BEEF-vdW gives MgHgPbSnTe4 [P2/m] a density of states within about 0.2 eV of the Fermi level of 0.228 states/eV per atom.